Computed values

CuFeBr3I (P1) by DFT-r2SCAN => largest local spin magnetic moment μ_spin 3.755 μ_B
CoAl2S4 (I41/amd) by DFT-r2SCAN (remark: not the ground state) => largest local spin magnetic moment μ_spin 2.431 μ_B